Sc₂Te₂Se (space group #9) by AM05 -> mean electron effective mass 0.75 electron masses
EuC2 (space group I4/mmm), +3% biaxial strain in the (001) plane by r2SCAN meta-GGA -> largest spin moment on one atom 6.671 μB, energy relative to the unstrained cell 12.32 meV/atom, mean in-plane stress, positive in tension 3.651 GPa
CdHgSTe (space group #160) by Stillinger-Weber (force field) -> bulk modulus 50 GPa
cesium lead tribromide (space group #167), -3% biaxial strain in the (0001) plane by HSE06 hybrid DFT -> strain normal to the (0001) plane 4.488 %
dinickel boride (space group #140) by rev-vdW-DF2 -> density of states within about 0.2 eV of the Fermi level 0.608 states/eV per atom
Zr4Te3S (space group Pm) by GGA-PBEsol -> formation energy -1.07 eV per atom
Cd5S2Te3 (space group I-4m2) by GGA-PBEsol -> lowest optical phonon at the zone centre (negative if imaginary) 28.70 cm⁻¹, mean lattice thermal conductivity at 300 K 3.327 W/(m K), lattice thermal conductivity across the c axis at 300 K 3.768 W/(m K), mean lattice thermal conductivity at 300 K with a single isotope of each element 3.369 W/(m K)
InPt₅Si (space group #123) by GGA-PBEsol -> volume 15.7 Å³ per atom
Ga₂In₂TeSe₅ (space group #8) by r2SCAN+D3(BJ) -> density 5.531 g/cm³, mean distance to the nearest neighbour 2.480 Å, lattice constant a 20.56 Å, lattice constant b 4.008 Å, lattice constant c 6.496 Å, β of the conventional cell 90.35 °
MoSbBi (space group #139), at 2 GPa by HSE06+D3(BJ) (remark: doubtful) -> density of states within about 0.2 eV of the Fermi level 0.424 states/eV per atom
Al2NP (space group R3m) by PET-MAD-S 1.6+D3(BJ) (machine-learned potential) -> volume 14.7 Å³ per atom
Zn₂CuTi₃ (space group #123) by PBEsol+SOC -> density of states within about 0.2 eV of the Fermi level 1.228 states/eV per atom, largest spin moment on one atom 0.251 μB, largest orbital moment on one atom, in size 0.005 μB
Y₂AsN (space group #123) by r2SCAN meta-GGA (remark: without LO-TO splitting) -> highest zone-center phonon frequency 287 cm⁻¹
HgMg₃O₄ (space group #187) by GGA-PBEsol (remark: without LO-TO splitting) -> highest zone-center phonon frequency 548 cm⁻¹
Pt₂AsP₃ (space group #4) by HSE06 hybrid DFT -> formation energy -0.79 eV per atom
ZnMgCd₄Se₅Te (space group #8), -1% biaxial strain in the (001) plane by r2SCAN meta-GGA -> lowest optical phonon at the zone centre (negative if imaginary) 33.08 cm⁻¹
Zn₃BeS₄ (space group #115) by GGA-PBEsol -> elastic constant C13 66.55 GPa, elastic constant C33 120.0 GPa, elastic constant C44 53.23 GPa, Poisson's ratio (Hill average) 0.294, longitudinal speed of sound in a polycrystal 5.931 km/s, transverse speed of sound in a polycrystal 3.206 km/s
In₂AuBaSi (space group #107) by r2SCAN meta-GGA -> volume 25.2 Å³ per atom
Rb2ScCl5 (space group P4/mmm) by r2SCAN+D3(BJ)-ATM+SOC -> formation energy -2.44 eV per atom
SnHfGe₂O₈ (space group #12) by SOGGA11-X -> calculated band gap 5.91 eV
chalcopyrite silver gallium telluride by GGA-PBEsol -> formation energy -0.24 eV per atom [lab value: formation enthalpy = -140.2 kJ/mol, or -0.3633 eV/atom]
LaSr (space group #164), on the lattice of CaLa by r2SCAN+SOC -> density of states within about 0.2 eV of the Fermi level 1.167 states/eV per atom
Y2In2GaN5 (space group R-3m), -0.75% biaxial strain in the (10-10) plane by GGA-PBEsol -> lowest optical phonon at the zone centre (negative if imaginary) 55.56 cm⁻¹
SnCr₂NiO₆ (space group #146) by TASK -> net magnetic moment 0.40 μB per atom